Simulation summary

formula, system, theory, remark, segregation energy from the film's middle (negative if favorable) [eV per Hf]
isolated slab with 6 metal-atom layers built from bulk P21/c ZrO2 in the (-111) orientation, "bare, 1 Hf_Zr per 44 Å² cell, dopants in the surface cation layer", r2SCAN on r2SCAN+rVV10 geometries, the same calculation in r2SCAN+rVV10 missed its lab check, 0.069